Calculated properties

Cd2Ga2O5 in R3m (at the lattice parameters of Cd2In2O5) was studied in r2SCAN, where its calculated band gap equals 0.24 eV. LaIrZn in P-6m2 ([1-100] axis strained uniaxially by +0.8%) was studied in rev-vdW-DF2, where its calculated band gap equals 0.00 eV. Within PET-OMAD-S (machine-learned potential), BaSb2O6 in P4/mmm ((001) biaxial strain, ε∥ = +2%, ε⊥ = 0) is found to have a wavenumber of the lowest-lying optical phonon at the Brillouin zone centre (negative if imaginary) of 85.03 cm-1. HfSeH2 in Pmn21 was studied in r2SCAN (remark: without LO-TO splitting), where its highest-frequency Γ mode without LO–TO splitting equals 1433 cm-1. Within LDA, In2S3 in C2/m (+3% biaxial strain parallel to (001)) is found to have an E_strained − E_unstrained of 13.16 meV/atom and a mean in-plane stress σ∥ (positive = tensile) of 2.972 GPa. Co4Ga3Ge in P4/mmm was studied in PBEsol, where its net magnetization equals 0.19 μ_B/atom. MgZnO2 in Pmmn (under an applied pressure of 8 GPa) was studied in PBEsol, where its volume per atom equals 9.2 Å3/atom. V5Pd in Cmmm (under an applied pressure of 3 GPa) was studied in MEAM (force field) (remark: doubtful: it relaxed to a cell whose proportions differ from the given one's by over 8%; without LO-TO splitting), where its highest-frequency Γ mode without LO–TO splitting equals 296 cm-1. Hg2Zn2SSe3 in R3m was studied in r²SCAN+rVV10, where its formation energy equals -0.51 eV per atom. VTiSi in I4/mmm was studied in r2SCAN (remark: doubtful), where its free-carrier plasma energy averaged over all directions equals 3.700 eV and its unscreened plasma frequency along c equals 2.647 eV. Within rSCAN, TiFe2Cr in P4/mmm (remark: doubtful: it includes the strain energy of another functional's geometry) is found to have a formation energy of 0.10 eV per atom. Within r²SCAN+D3(BJ), Ga2Br4ICl in Cm (remark: without LO-TO splitting) is found to have a highest-frequency Γ mode without LO–TO splitting of 259 cm-1.